Simulation summary

When the etch step *RuCl + *Cl → RuCl2(g) (the Ru is an adatom, and takes Cl from the terrace) on Ru(0001) with 1.0×10¹⁴ Cl/cm² on its terrace (1.01 nm² supercell) is calculated with RPBE//r²SCAN+rVV10 (remark: not checked against measurements; a higher saddle may lie on the way; the open-shell product is less sure), the E_a,overall (largest rise from any state to a later one, incl. desorption) is 3.94 eV.
When lone molybdenum atom on a free-standing one-layer InSe membrane with one missing Se atom in the top face is calculated with RPBE on r²SCAN+rVV10 geometries (remark: the same calculation in r2SCAN+rVV10 missed its lab check), the binding strength at the deepest site, measured from the isolated atom (positive if bound) is 3.90 eV and the energy of the most strongly bound site measured from the adatom state on the pristine sheet is -3.27 eV.
When the reaction WCl5 → WCl4* + Cl* at a full inhibitor layer of butanethiol (bound by BuSH → C4H9S* + ½ H2; 5.6 per nm²) on clean TiN (100) facet (surface cell area 1.78 nm²) is calculated with r²SCAN+rVV10 (remark: not checked against measurements; from a constrained structure, not a true saddle; the inhibitors move aside, over an unknown barrier; the reference layer relaxed to a lower form; the top may be a constrained point on the way into the layer), the E_TS relative to the separated reactants is 1.88 eV and the ΔE_TS = E_TS(with inhibitor) − E_TS(without inhibitor), best site on each surface is 6.77 eV.
When TaN in P-6m2 (WC-type structure, in compression along [2-1-10], other stresses relaxed) is calculated with r²SCAN, the true stress in compression at 0.8% strain is 4.88 GPa, the true stress in compression at 2% strain is 12.9 GPa, the true stress in compression at 4% strain is 28.2 GPa, the true stress in compression at 6% strain is 45.7 GPa, the true stress in compression at 8% strain is 65.1 GPa and the true stress in compression at 10% strain is 87.3 GPa.
When gaseous ReS3⁺ (singlet, cation of: rhenium trisulfide) is calculated with ωB97X-D3(BJ), the Hirshfeld charge on Re is 0.62 e and the Hirshfeld net atomic charge on each sulfur is 0.13 e.
We ran r²SCAN on the (212) twin boundary in rutile TiO2 (remark: not checked against measurements; may depend on the cell's size) and found that its excess energy of the grain boundary per unit area is 0.836 J/m^2 and its V_exc/A is 0.03 Å.
When gaseous AlHCl2 is calculated with PBE0-D3(BJ), the central-atom-to-ligand Al-H distance is 1.561 Å, the central-atom-to-ligand Al-Cl distance is 2.081 Å, the partial charge on the central Al from IAO population analysis is 0.96 e and the QTAIM charge on the central Al is 2.33 e.
We ran harmonic transition-state theory on r²SCAN+rVV10//rev-vdW-DF2 on CH3N(CH3)CHCHN(CH3)CH3* + O* → CH3N(CH3)CHCN(CH3)CH3* + OH* on Co(0001) (remark: the same calculation in rev-vdW-DF2 missed its lab check on barriers) and found that its log₁₀(k_1/s⁻¹), forward step, per site with θ = 1 for each adsorbed reactant, T = 200 °C is 5.9, its log₁₀(k_1/s⁻¹), forward step, per site with θ = 1 for each adsorbed reactant, T = 300 °C is 7.1, its log₁₀(k_1/s⁻¹), forward step, per site with θ = 1 for each adsorbed reactant, T = 400 °C is 8.1 and its 300 °C reverse rate constant per site at unit coverages, log10(k/s⁻¹) is 4.8.
When an O atom (bonded to 3 In and 1 Zn; 3.52 Å from the defect) at interstitial H (charge -1; as H on metal; nearest metals In at 1.8 Å, Zn at 1.8 Å, In at 3.0 Å, Zn at 3.1 Å and Zn at 3.2 Å) in amorphous In-Ga-Zn-O (In:Ga:Zn = 2:1:2) is calculated with r²SCAN (remark: not checked against measurements; a learned potential made the glass; usually not the lowest form at this charge; without the cell's charged background, about 0.2 eV higher per unit of positive charge; with the core hole its sign may differ), the initial-state ΔBE(O 1s) vs. the O mean in the defect-free film is -0.39 eV and the change in the atom's initial-state O 1s binding energy on introducing the defect is 0.02 eV.
We ran HSE06 on H_{i}–Va_{O} in HZO (HfZrO4) in Pc (polar orthorhombic phase, Hf and Zr in alternate (001) planes, charge -2, spin 1/2, on the O site with 1 Hf and 2 Zr at a mean 2.11 Å, about C1 symmetry, nucleus: Zr with 1 H at 2.10 Å and 6 O at 2.10 to 2.75 Å, 3.17 Å from the atom with the most spin) (remark: hardly checked against measurements for such a metal; the orbital term is left out, and may be large; the isotropic part lacks core polarization) and found that its ⁹¹Zr anisotropic hyperfine coupling constant b (A∥ = a + 2b) is -9.12 MHz.
We ran ωB97M-V//ωB97X-D3(BJ) on the gas-phase reaction ScBr2(NH2)⁻ → ScBr(NH2) + Br⁻ (remark: not checked against measurements) and found that its dissociation energy at 0 K is 2.66 eV.
When the gas-phase reaction Zr(N(CH3)2)4 + cyclo[NHSiH2NHSiH2] → Zr(cyclo[NSiH2NHSiH2])(N(CH3)2)3 + HN(CH3)2 (second reactant: a molecular model of a silazane ring of two Si; surface modeled: silicon nitride) is calculated with ωB97M-V//ωB97X-D3(BJ), the Eckart tunneling correction factor for the highest transition state at 100 °C is 1, the Eckart tunneling correction factor for the highest transition state at 200 °C is 1, the Eckart tunneling correction factor for the highest transition state at 300 °C is 1 and the Eckart tunneling correction factor for the highest transition state at 400 °C is 1.
We ran ωB97M-V//r²SCAN+rVV10 on the etch step (*NH)2(*O)SiF + HF(g) + HF(g) → (*NH)(*O)SiF2···*NH2 + HF(g) (HF adding across the Si-N back bond, with a second HF as the proton's relay; NH in place of two of the site's O neighbours) on hydroxylated α-cristobalite SiO2(101) surface with a single-silanol density of 4.9 OH/nm² (1.63 nm² supercell) (remark: not checked against measurements; a better way to the gas may need less) and found that its reaction energy of the product desorption step is 0.62 eV.
We ran transition-state theory on rev-vdW-DF2//r²SCAN+rVV10 on bis(ethylcyclopentadienyl)ruthenium adsorbed on a full inhibitor layer of 3-hexyne (bound by hexyne → C6H9* + ½ H2; 3.4 per nm²), less one molecule per cell, on pristine W(110) (surface cell area 1.48 nm²) (remark: not checked against measurements; with estimated vibrations) and found that its molecular desorption activation energy from the local Arrhenius slope at 250 °C is 0.66 eV, its log10 of the first-order rate constant for molecular desorption in s⁻¹ at 150 °C is 10.4, its log10 of the first-order rate constant for molecular desorption in s⁻¹ at 250 °C is 11.9 and its log10 of the first-order rate constant for molecular desorption in s⁻¹ at 350 °C is 12.9.
When the AlH⁻ + NH3⁺ ion-pair channel of gas-phase AlH(NH3) under electron impact is calculated with B2GP-PLYP-D3(BJ)//ωB97X-D3(BJ) (remark: not checked against measurements), the minimum energy thermochemically required for the reaction at 0 K is 10.43 eV.
We ran HISS on Ti_{i} in germanium (Ge) (spin magnetic moments of 2 and 3 μB in charge states +2 and +1, respectively) (remark: such values missed their lab check) and found that its FWHM at 0 K of the luminescence from electron capture by a centre of charge +2 is 0.07 eV and its PL FWHM (0 K, hole capture, initial charge +1) is 0.07 eV.
We ran HSE06 on r²SCAN geometries on an Al atom dissolved interstitially in amorphous ZnSnO3 (E_F at midgap) (remark: not checked against measurements; a learned potential made the glass) and found that its minimum-energy charge state q is 3 e.
When rutile TiO2 with 2 Si for Ti in 8 formula units (one quasi-random cell, stress-free, space group Cm, the ideal rutile cell's axes a ≤ b, single domain at 0 K and fixed strain) is calculated with LDA (remark: the same calculation in r2SCAN+rVV10 missed its lab check; the cell is polar, so this may be a frozen ferroelectric's response; its symmetry isn't settled; undoped rutile TiO2 comes out much too soft), the dielectric constant along b between fields of ±1 MV/cm is 102, the change in b-axis polarization from 0 to 1 MV/cm, for the stiffer sign of the field is 8.32 μC/cm2, the energy-storage density W at E = 1 MV/cm (E ∥ b, stiffer polarity) is 3.30 J/cm³, the b-axis polarization induced by a 1 MV/cm field of the softer polarity is 9.51 μC/cm2 and the energy stored per unit volume in a 1 MV/cm field along the softer of the ±b directions is 3.94 J/cm³.
When H_{i} in hexagonal germanium dioxide (charge 0, spin 1/2, about C1 symmetry, nucleus: Ge with 3 O at 1.78 to 1.82 Å, with the most spin) is calculated with DD-PBE0 on HSE06 geometries (remark: this charge is never the stable one), the N↑ − N↓ in the atom's Voronoi cell is 0.487 electrons.
When the ruthenium monovacancy on the mixed ruthenium–silicon termination of CsCl-type RuSi(211) (bulk-terminated surface) is calculated with RPBE + transition-state theory with r²SCAN vibrations (remark: the same calculation in r2SCAN missed its lab check on pure metals' adatoms; this ideal face wouldn't be stable in equilibrium), the log10 of the defect diffusivity along [01-1] in cm²/s at 300 °C is -20.0.
When a freestanding 1.24 nm (010) film of titanium disilicide (TiSi2) in Fddd (a < b < c, 18 atomic layers, both surfaces Si-terminated and cut 0.72 Å above the next Ti layer, T = 300 K, transport along [100], projected onto atomic spheres) is calculated with r²SCAN, the ballistic conductance projected onto layer 7 from the top (Si), normalised to the total is 1.4 %, the ballistic conductance projected onto layer 8 from the top (Ti), normalised to the total is 12.4 %, the ballistic conductance projected onto layer 9 from the top (Si), normalised to the total is 1.4 %, the ballistic conductance projected onto layer 10 from the top (Si), normalised to the total is 1.4 %, the ballistic conductance projected onto layer 11 from the top (Ti), normalised to the total is 12.4 % and the ballistic conductance projected onto layer 12 from the top (Si), normalised to the total is 1.4 %.
We ran r²SCAN+rVV10 on the reaction Al(CH3)* + 2 F* → Al vacancy + AlF2(CH3)(g) at a top Al atom (originally bonded to 5 F) on a-AlF3 (1.39 nm² supercell) (remark: not checked against measurements; one site of one small amorphous model) and found that its desorption energy of the etching product is 4.20 eV.
When LiPdH in P4/mmm (r2SCAN structure) is calculated with r²SCAN + Boltzmann transport with a constant mean free path (remark: this method missed its lab check), the Hall carrier concentration n_H at 295 K (from the magnitude of the mean R_H) is 6.46 ×10²² cm⁻³ and the Hall mobility μ_H at 295 K per nanometer of mean free path is 0.654 cm² V⁻¹ s⁻¹.
When one impact of a neutral 15 eV Ar atom on rearranged a-Si3N4 slab with NH2 and NH species (incident along the normal, aimed at a point 0.1 Å from the middle of the widest gap between the top atoms, on a line that passes 1.87 Å from H 2.1 Å below the top and 0.54 Å from N 3.1 Å below the top, slab at 0 K) is calculated with r²SCAN molecular dynamics (remark: not checked against measurements; the total energy wasn't well conserved; one trajectory, not a mean; a learned potential made the glass), the kinetic energy of the reflected argon atom is 2.92 eV and the ratio of outgoing to incoming kinetic energy for scattered argon is 19.5 %.
When an O atom (bonded to 1 In and 3 Zn; 2.63 Å from the defect) at an O vacancy (charge +2; the missing O was bonded to 1 In and 3 Zn; nearest metals Zn at 2.0 Å, In at 2.3 Å, Zn at 2.4 Å, Zn at 2.5 Å and In at 3.6 Å) in amorphous In-Ga-Zn-O (In:Ga:Zn = 5:1:6) is calculated with HSE06 on r²SCAN geometries (remark: such values missed their lab check; a learned potential made the glass), the ¹⁷O NMR quadrupolar coupling parameter C_Q is -3.36 MHz.
We ran PBE0-D3(BJ)//ωB97X-D3(BJ) on the reaction PdF3(g) + e⁻ → PdF2⁺(g) + F(g) + 2e⁻ (remark: not checked against measurements; a ground state's spin is unsure) and found that its minimum energy thermochemically required for the reaction at 0 K is 13.26 eV.
When an ordered monolayer of the carboxylic acid C5H10O2 (R-COOH → RCOO* + H*, R = butyl, H* on a surface anion) on clean monoclinic HfO2(001) (areal density 3.79 nm⁻², 1-molecule supercell) is calculated with rev-vdW-DF2 (remark: includes a rearrangement of the surface), the number of tail bonds in the gauche conformation is 0 per cell, the mean count of surface attachment bonds is 3 per molecule and the average length of the bonds between the molecule's oxygen and surface hafnium is 2.34 Å.
We ran transition-state theory with Eckart tunneling on PW6B95-D3(BJ)//ωB97X-D3(BJ) on the gas-phase ligand exchange Pt(MeCp)(CH3)3 + BH3 → PtH(MeCp)(CH3)2 + BH2CH3 (remark: not checked against measurements) and found that its log10(k_∞/cm³ molecule⁻¹ s⁻¹) at 100 °C is -22.4, its log10(k_∞/cm³ molecule⁻¹ s⁻¹) at 200 °C is -20.6, its log10(k_∞/cm³ molecule⁻¹ s⁻¹) at 300 °C is -19.4 and its log10(k_∞/cm³ molecule⁻¹ s⁻¹) at 400 °C is -18.6.
When the first transition state in the aqueous oxidation of the Si-H bond of Si(SiH3)(NH2)(OH)-H (a cluster model of silicon with nitrogen) by H2O2 (3 further explicit waters, etchant at 1 mol/L, multistep oxidation; at this point: Si-O forms and H transfer) is calculated with B3LYP-D4/C-PCM, the d(Si–H) for the bond to the leaving group is 1.480 Å, the unsigned wavenumber of the imaginary mode is 159 cm-1, the silicon–oxygen separation along the forming bond is 2.397 Å and the forming bond–leaving group bond angle is 75 deg.
When an O atom (bonded to 1 In and 2 Ga; 2.76 Å from the defect) at an O vacancy holding one H (charge -1; as H on metal; the missing O was bonded to 1 Ga and 2 Zn; nearest metals Zn at 1.3 Å, Zn at 1.6 Å, Ga at 1.7 Å, In at 3.1 Å and Zn at 3.5 Å) in a-InGaZnO4 at a low density of 5.24 g/cm³ is calculated with r²SCAN (remark: such values missed their lab check; a learned potential made the glass; metals trap two of the electrons, and in HSE06 such forms are almost never as stable as charge +1), the ¹⁷O NMR quadrupolar coupling parameter C_Q is 5.81 MHz and the η_Q is 0.71.
When a shorted FeCAP made of (001)-oriented Pca21 Hf0.5Zr0.5O2 and W(110) electrodes (8 cation planes thick, ordered alloy, bcc W strained to fit the film, abrupt single-domain model, polarization counted from cubic fluorite, with 1/2 O removed and 1/2 N added for each outermost cation at its top interface, polarized toward the top interface) is calculated with RPBE on r²SCAN+rVV10 geometries (remark: not checked against measurements; includes any change in the interface's reconstruction), the energy change from the stoichiometric interface (relative to O2 and N2 at 0 K, uncorrected) is 2.01 eV per O replaced.
We ran HSE06 ΔSCF on r²SCAN geometries on Va_{C}–N_{C} in 4H-silicon carbide in P6_3mc (4H polytype, charge -1, on the C site with 4 Si at 1.89 Å and the C site with 4 Si at 1.88 to 1.90 Å, atom: N with 3 Si at 1.79 Å, part of the defect) (remark: such values missed their lab check) and found that its N 1s core-level binding energy shift relative to substitutional N on the C site in charge state +1 is -2.18 eV.